Compound & Symmetry & Functional & Result \\
\hline
LiVOF3 & P21 & r²SCAN+U & E_form -2.98 eV per atom \\
zinc blende Ge0.5Si0.5 & - & PBEsol & n_∞ (PBEsol) 4.13; ħω_min of the phonons linking the VBM to the CBM 12.1 meV \\